Computed values

We ran r²SCAN on Si_Al at the Sb core of the 30° Shockley partial dislocation in AlSb in F4̄3m, No. 216 (Burgers vector 1/6⟨112⟩, line along ⟨110⟩, glide plane (111), core structure: glide set, with its core atoms paired along the line, one defect per 17.5 Å of line) (remark: not checked against measurements) and found that its (+1/0) transition level above the bulk valence band maximum for the defect in bulk material is 1.23 eV and its (0/-1) transition level above the bulk valence band maximum for the defect in bulk material is 1.39 eV.
We ran HSE06 ΔSCF on r2SCAN geometries on the F_C–Ga_Si complex in 4H-SiC in P6₃mc, No. 186 (4H polytype, charge +2, on the Si site with 4 C at 1.89 to 1.90 Å and the C site with 4 Si at 1.89 Å, atom: F with 2 Si at 1.88 to 2.06 Å and 1 Ga at 2.36 Å, part of the defect) (remark: such values missed their lab check, which had only other elements) and found that its F 1s core-level binding energy shift relative to substitutional F on the C site in charge state +1 is 0.61 eV.
We ran HSE06 on near-interface V_O, monoclinic ZrO₂(001) on amorphous SiO₂ (distance to interface 2 = 0.6 Å, in a-SiO₂, nearest neighbors 1 × Si, 1 × Zr) (remark: one site in one model; a metastable level; this method missed its lab check; includes rebonding) and found that its VBM-referenced vertical level of monoclinic ZrO₂, charge +1 to 0 is 5.00 eV, its energy gained by relaxing the defect in charge state 0 from the geometry of charge state +1 is 1.78 eV, its VBM-referenced vertical level of monoclinic ZrO₂, charge 0 to +1 is 1.44 eV, its energy gained by relaxing the defect in charge state +1 from the geometry of charge state 0 is 1.78 eV and its mass-weighted distortion ΔQ (+1/0) is 5.4 amu^½ Å.
We ran r²SCAN on Mn segregated to the coincidence interface between Ir(111) and N-terminated wurtzite AlN(0001̄) (area per solute 0.77 nm², supercell with 4:3 surface cells, rotation angle 30°, in-plane strains in AlN of 1% and 1%) (remark: not checked against measurements; an idealized interface, with no sites tried inside the AlN) and found that its solute segregation energy to the lowest-energy site from a substitutional site in bulk Ir (negative if bound) is -0.51 eV.
We ran r2SCAN + one-dimensional multiphonon theory with HSE06 coupling on the Be_Ga–V_Ga complex in wurtzite GaN in P6₃mc, No. 186 (spin-polarized, total moment 1 μB at charge state +1 and 0 μB at charge state 0, not the lowest-energy structure but a metastable one at charge state 0) (remark: the same atoms are lower as another defect; a lower electronic state was found; from an extrapolated curve; such values missed their lab check badly, and real capture can be far faster) and found that its direct nonradiative multiphonon hole capture cross section at T = 300 K, initial charge state 0 is 9.7e-17 cm².
We ran r²SCAN on H bound to the W vacancy in WSi₂ in I4/mmm, No. 139 (H coordinated by 1 Si) (remark: rough, from a coarse k-mesh) and found that its Ω_rel is 0.3 Å^3.
We ran LAK ΔSCF on r2SCAN geometries on a random atom in amorphous In-Ga-Zn-O (In:Ga:Zn = 1:3:2) (in the absence of defects) (remark: not checked against measurements; a learned potential made the glass) and found that its mean O 1s binding-energy shift of the 4 sites coordinated by 1 Ga and 2 Zn, referenced to the mean for O in the defect-free film is -0.31 eV, its mean O 1s binding-energy shift of the 3 sites coordinated by 1 Ga and 3 Zn, referenced to the mean for O in the defect-free film is -0.27 eV, its mean O 1s binding-energy shift of the 4 sites coordinated by 2 In and 1 Ga, referenced to the mean for O in the defect-free film is -0.50 eV, its mean O 1s binding-energy shift of the 7 sites coordinated by 1 In and 2 Ga, referenced to the mean for O in the defect-free film is 0.14 eV, its O 1s ⟨ΔE_b⟩ over the 5 sites with bonds to 1 In, 1 Ga and 1 Zn (zero at the mean O binding energy of the film without defects) is -0.38 eV and its mean O 1s binding-energy shift of the 3 sites coordinated by 1 In and 3 Zn, referenced to the mean for O in the defect-free film is -0.42 eV.
We ran DD-RSH-CAM on interstitial K in orthorhombic Sb2Se3 in Pnma (remark: the carriers may be the host's own; a lower state may be missing; a further charge may be stable; this method missed its lab check) and found that its only stable charge state is 1 e.
We ran r2SCAN-D4//ωB97X-D3(BJ) on the gas-phase dissociative ionization e⁻ + MnCp(CO)(N2) → MnCp(CO) + N2⁺ + 2 e⁻ (remark: not checked against measurements; a ground state's spin is unsure) and found that its thermochemical threshold at 0 K is 16.33 eV.
When Si dangling bond back-bonded to two Si and one O near the HfO₂/Si(001) interface (0.6 Å into the Si from interface 2, the lower (001) face of Si against HfO2, total charge 0, reaction: Si• + H2O → Si-OH + H) is calculated with RPBE (remark: one path at one site in one model; the released atom ends up bonded, not free; the start was held apart, and is no minimum; the path dips below its start; not checked against measurements), the reaction energy is -0.57 eV.
We ran PBEsol at r2SCAN's lattice on the Si_Sb–Hᵢ complex in GaSb-I (trigonal C_3v center, charge q = 0) and found that its d(H–Si) at the defect (64-atom host supercell, 1 k-point) is 1.580 Å.
We ran PBEsol + Landauer transport on Mn at the Σ9 (221)[11̄0] symmetric tilt boundary in face-centred cubic Rh (replacing Rh, 4.62 solute atoms per nm²) (remark: the same calculation in r2SCAN missed its lab check on pure metals' clean boundaries; what a magnetic solute adds depends strongly on the functional; may not be converged) and found that its excess specific resistance relative to the clean boundary is 0.118 fΩ m², its RA is 0.525 fΩ m², its mean probability of electron backscattering at the interface is 54.1 % and its Landauer conductance per unit area is 1.031 ×10¹⁵ S/m².
We ran ωB97X-D3(BJ) on the gas-phase protolysis MoOCl3 + N2H4 → MoO(NH2NH)Cl2 + HCl and found that its molar reaction entropy Δ_rS at T = 298 K and p = 1 bar is -35.3 J/(mol K) and its ΣZPE(products) − ΣZPE(reactants) is -8.9 kJ mol⁻¹.
We ran HSE06 on an As dangling bond (backed by one As, one Ga and one In) with added Cl near the interface of Al2O3 on As-terminated In0.5Ga0.5As(001) (1.3 Å into the In0.5Ga0.5As from interface 2, the lower As-terminated (001) face of In0.5Ga0.5As against Al2O3) (remark: one site in one model; shallow levels aren't counted; a lower structure may be missing; the passivant also bonds to other atoms; the passivant doesn't stay bonded at the defect; the defect moves or rebonds away from this site; a nearby site is lower; a lower state of another sort isn't counted; the carrier is trapped on other atoms nearby) and found that its stable charge state at the VBM of In₀.₅Ga₀.₅As is 1 e and its stable charge state at the CBM of In₀.₅Ga₀.₅As is -2 e.
When a vacancy on an As site with F incorporated, near the interface of Al₂O₃ on GaAs(001) with Ga termination (1.7 Å inside GaAs from interface 1, the cation-terminated top GaAs (001) surface capped by Al₂O₃) is calculated with TASK (remark: one site in one model; one charge is only metastable; includes a wider rearrangement of the stack; its depth differs with its charge; the same calculation in HSE06 missed its lab check), the ε(+1/0) − E_VBM, GaAs is -0.26 eV.
We ran HSE06-D3(BJ)//r2SCAN+rVV10 on the etch step (*O)3Si(OH) + H2O(g) → (*O)2Si(OH)2 + *OH (H2O breaking the Si-O back bond, with a neighbouring group of the surface as the proton's relay) on non-crystalline SiO₂ with free OH at an areal density of 1.4 nm⁻² (scission of the 1.64 Å bond at the Si with starting Si-O bonds of 1.62, 1.64, 1.64 and 1.66 Å, in-plane cell area 1.45 nm²) (remark: not checked against measurements; one patch of a glass that a learned potential made; one site of one small amorphous model; the surface is metastable, as it has a lower form) and found that its reactant adsorption energy (negative if bound) is -1.00 eV and its ΔE_rxn (separated reactants → product, best site found) is -1.92 eV.
When intact adsorbed Cl2 on bare In0.5Ga0.5As(110) (coverage 0.69 per nm²) is calculated with r2SCAN on r2SCAN+rVV10 geometries (remark: the alloy is an ordered stand-in; at best metastable, as a reacted form is lower), the ΔE_vac relative to the adsorbate-free surface is 0.54 eV.
We ran HISS on F on O's site in amorphous In-Ga oxide (In:Ga = 2:1) (at an O site originally bonded to Ga at 1.92 Å, Ga at 1.93 Å, In at 2.12 Å, In at 2.17 Å) (remark: a learned potential made the glass; not checked against measurements; one site in one model) and found that its Fermi level, counted upwards from the conduction band minimum, at which the ion takes two electrons and parts into a neutral O vacancy and a distant ion (charge +1) is 0.42 eV.
When a surface Cu atom (bonded to 8 Cu, and to O of the adsorbate; 0.1 Å above the adsorbate-free surface's top heavy atom; one of 2 alike) beside intact adsorbed hexafluoroacetylacetone (enol) on clean (100) surface of copper (surface coverage 0.99 nm⁻²) is calculated with r2SCAN on r2SCAN+rVV10 geometries, the ground-state q_Bader(Cu) is 0.19 e, the Bader charge on core-ionised Cu, counting the hole's positive charge is 0.68 e and the difference between the highest and lowest initial-state Cu 2p3/2 shifts of like atoms is 0.09 eV.
We ran r²SCAN on a-SnO₂:H_i (Δμ = 0 relative to ½H₂, E_F = CBM, sample 3 with 156 atoms) (remark: a learned potential made the glass; not checked against measurements; includes a lasting rearrangement of the glass) and found that its minimum formation energy across sites in the -1 charge state (O–H configuration with two electrons trapped nearby) is -0.12 eV.
When a free-standing 0.84 nm diameter [110] nanowire of Ta2Si in I4/mcm (30 atoms per repeat, as Ta20Si10) is calculated with r²SCAN (remark: not checked against measurements; partly reconstructed from the ideal cut; magnetic here, unlike the bulk, perhaps spuriously), the excess energy with respect to bulk at 0 K is 1.376 eV/atom and the energy relative to bulk, normalised to the nominal surface area (T = 0 K) is 2.88 J/m².
We ran LAK on r2SCAN geometries on an In atom (bonded to 6 O; 3.38 Å from the defect) at interstitial H (charge -1; as a hydroxyl; nearest metals In at 2.3 Å, In at 2.6 Å, In at 2.7 Å, In at 2.9 Å and In at 3.0 Å) in a-In₂O₃ (remark: such values missed their lab check, which had only other elements; a learned potential made the glass; metals trap two of the electrons, and in HSE06 such forms are almost never as stable as charge +1; includes a lasting rearrangement of the glass) and found that its ¹¹⁵In quadrupolar coupling constant C_Q is 146 MHz.
We ran r2SCAN+rVV10 on a free-standing (1̄11) slab of monoclinic (P21/c) Hf₀.₅Zr₀.₅O₂ with 6 cation layers (Hf and Zr in alternate planes, with 2 H2O taken up on each face, doped with 1 Sr for Hf and 1 O vacancy per 44 Å² cell, dopants in the middle layers) (remark: not checked against measurements) and found that its ⟨ECoN⟩ of Sr is 6.2, its average length of the bonds formed by strontium is 2.436 Å, its average Bader effective charge of Sr is 1.60 e, its min. V_O–Sr spacing is 1.66 Å and its mean change in the vectors of bonds distant from the dopant sites is 0.04 Å.
When the band of the rock of CH3 bonded to N (mixed with the umbrella of CH3 bonded to Si; the higher in wavenumber of 2 such; one mode per cell) at the reacting site after the step SiMe3(NMe2) → SiMe3* + NMe2* on pristine GaAs(110) (computational cell 1.4 nm² in area) is calculated with PBEsol (remark: not checked against measurements; the product may have lower forms; rough, from few k-points), the I_IR per cell (in-plane, x + y) is 58 km/mol.
When a Ga atom (bonded to 5 O; 3.90 Å from the defect) at interstitial H (charge +1; as a hydroxyl; nearest metals Ga at 2.5 Å, In at 2.6 Å, Ga at 2.7 Å, In at 2.9 Å and Ga at 2.9 Å) in amorphous In-Ga-Zn-O (In:Ga:Zn = 2:3:1) is calculated with HSE06 on r2SCAN geometries (remark: such values missed their lab check; a learned potential made the glass), the ⁷¹Ga quadrupole coupling constant (C_Q) is -10.3 MHz.
When Cl diffusion along the coincidence interface of W(001) with TiN(001) (8:9 heterointerface supercell, azimuthal angle 45°, misfit strain of -0.2% and -0.2% accommodated in TiN) is calculated with RPBE (remark: the same calculation in r2SCAN missed its lab check; an idealized interface; may depend on the cell's width), the energy barrier for Cl interstitial or interstitialcy migration along [1̄00] is 2.53 eV.
We ran harmonic transition-state theory on RPBE//rev-vdW-DF2 on the reaction Mo(CH2CHCH2)Cp(CO)2* → Mo(CH2CHCH2)Cp(CO)* + CO* on Mo(321) (remark: an adsorbate's ring lies on the surface, and has nearly left its metal) and found that its decadic logarithm of the forward rate coefficient in s⁻¹ at 200 °C is 9.6, its decadic logarithm of the forward rate coefficient in s⁻¹ at 300 °C is 10.3, its decadic logarithm of the forward rate coefficient in s⁻¹ at 400 °C is 10.8 and its log10 of the reverse rate coefficient in s⁻¹ per surface site at 300 °C, for unit coverages of the reacting species is -0.4.
We ran G0W0@ωB97X-D3(BJ)//ωB97X-D3(BJ) on gaseous Ta(allyl)Cl4 (name: (allyl)tetrachlorotantalum) (remark: not checked against measurements) and found that its negative of the energy of occupied level 13 relative to vacuum, counted from the highest, degenerate levels grouped is 14.6 eV, its negative of the energy of occupied level 14 relative to vacuum, counted from the highest, degenerate levels grouped is 15.8 eV, its negative of the energy of occupied level 15 relative to vacuum, counted from the highest, degenerate levels grouped is 17.2 eV, its negative of the energy of occupied level 16 relative to vacuum, counted from the highest, degenerate levels grouped is 19.4 eV, its negative of the energy of occupied level 17 relative to vacuum, counted from the highest, degenerate levels grouped is 22.6 eV and its negative of the energy of occupied level 18 relative to vacuum, counted from the highest, degenerate levels grouped is 24.5 eV.
We ran HSE06 on r2SCAN geometries on O_N-doped cubic BN (F-43m) at 3.12% N-site occupancy (2.7×10^21 cm^-3) (periodic charge-neutral doping, pristine r2SCAN lattice constants, SOC not included) (remark: not checked against measurements) and found that its dopant-induced VB edge shift (host-core reference) is -0.123 eV, its retained spectral weight at the valence band maximum (VBM) is 99 %, its atom-projected weight of O at the valence band edge E_V is 1.6 %, its conduction-band shift ΔE_c relative to the undoped crystal, aligned at the host cores is -0.216 eV, its band-unfolding weight of the CBM state is 97 % and its proportion of the CBM wavefunction residing on O is 2.5 %.
When the polar Pca2₁ phase of HfO₂ with 6.25 cat.% Er and compensating vacancies on 1.56% of O sites ((001) film, 0% epitaxial strain, one Hf₃₀Er₂O₆₃ SQS supercell) is calculated with HSE06 on r2SCAN+rVV10 geometries (remark: not checked against measurements; 4f levels left out), the calculated band-gap energy (counting any defect levels) is 4.93 eV.
When a Si dangling bond (backed by three Si, a centre of the Pb family) with P in place of the Si near the interface of SiO₂ on Si(110) (in the silicon, 0.8 Å away from interface 2) is calculated with HSE06 (remark: one site in one model; shallow levels aren't counted), the defect charge stable across the Si bandgap is 0.00 e.
We ran LDA on r2SCAN+rVV10 geometries on a polar o-phase (Pca21) Hf₀.₅Zr₀.₅O₂ (010) film with 6 layers of metal ions and vacuum on both sides (polar axis c, Hf and Zr in alternate planes, 2×1 cell, bare, doped with 1 Ge for Hf per 53 Å² cell, dopants in the second cation layer) (remark: the same calculation in r2SCAN+rVV10 missed its lab check) and found that its energy change on moving Ge from the film's middle to the site, negative if favorable is -0.548 eV per Ge.